1. PtZn4 in P213: r2SCAN meta-GGA crystallographic density D_x 10.49 g/cm^3, ΔE vs. competing phases 42 meV atom⁻¹, cohesive energy (E_coh) 2.63 eV atom⁻¹, electronic density of states at the Fermi level N(E_F) 0.22 per eV per atom
2. LuScMo2C4 in P-3m1: r2SCAN meta-GGA formation energy from the elements -0.40 eV atom⁻¹
3. K4MgP14 in P1, #1, temperature: 300: r2SCAN meta-GGA lattice thermal conductivity along the c axis at room temperature (BTE, r2SCAN) 0.28 W/(m K)
4. LiMgSc6Zr4N12 in Fmm2: r2SCAN meta-GGA crystallographic density D_x 5.03 g/cm^3, ΔE vs. competing phases 15 meV atom⁻¹, cohesive energy (E_coh) 6.44 eV atom⁻¹, electronic density of states at the Fermi level N(E_F) 0.09 per eV per atom
5. K6NaCaSc(CN2)6 in P2/m, #10: r2SCAN meta-GGA crystallographic density D_x 2.33 g/cm^3, ΔE vs. competing phases -5 meV atom⁻¹, cohesive energy (E_coh) 5.03 eV atom⁻¹
6. lithium niobite(0001) surface in P63/mmc, #194: r2SCAN+rVV10 (remark: may be polar) γ_surf 2.49 J/m²
7. NaYCd2Te2Se2 in P-3m1, (01-13) surface: r2SCAN+rVV10 γ_surf 0.52 J/m²
8. GeBrCl(0001) surface in R3m, #160: r2SCAN meta-GGA γ_surf 0.03 J/m²